Calculated properties

When NiGeO3 in R-3 (on the lattice of NiTiO3) is calculated with r2SCAN, the net magnetic moment μ is 0.0 μB per atom.
We ran HSE06 on KGaTe2 in I-42d and found that its mean atomic volume is 37 Å³ per atom.
We ran MACE-MPA-0 (machine-learned potential) on Ru2IrO6 in P-3m1 (+0.8% biaxial strain in the (0001) plane) and found that its mean atomic volume is 10 Å³ per atom.
We ran PBEsol0 on TiSn2S3Se3 in No. 146 and found that its computed energy band gap is 1.4 eV.
We ran PBEsol on Fe5Ge2 in Ibam (+2% biaxial strain in the (001) plane) and found that its mean atomic volume is 12 Å³ per atom.
We ran PBEsol on Ba2OsCoO6 in No. 225 (remark: not the ground state) and found that its mean atomic volume is 13 Å³ per atom.
We ran PBEsol on Pb2AlTaO6 in P4/mmm (P4/mmm order with 33% unlike pairs) and found that its relative energy vs. Fm-3m ordering is 8.983 meV atom⁻¹.
We ran r2SCAN on In4BiS3 in No. 139 (at 6 GPa) and found that its electronic DOS in a window of about ±0.2 eV centered on the Fermi energy is 0.329 states/eV per atom.